Crystal & System & Theory & Remark & Kinetic energy (KE) of the bombarding particle after 1.2 fs [eV] & Kinetic energy (KE) of the bombarding particle after 9.7 fs [eV] & Kinetic energy (KE) of the bombarding particle after 18.1 fs [eV] & Kinetic energy (KE) of the bombarding particle after 26.6 fs [eV] & Kinetic energy (KE) of the bombarding particle after 34.9 fs [eV] & Kinetic energy (KE) of the bombarding particle after 42.9 fs [eV] \\
\hline
chlorine-terminated silicon (100) in the 2×1 reconstruction (one Cl at each end of every dimer) & one impact of a neutral 5 eV F atom, incident along the normal, on a line that passes 1.91 Å from Si 1.2 Å below the top and 0.14 Å from Si 2.5 Å below the top, slab at 0 K, depths below the host's highest atom, negative above it & r2SCAN molecular dynamics & the total energy wasn't well conserved; one trajectory, not a mean & 5.46 & 5.47 & 5.46 & 5.52 & 5.84 & 6.57 \\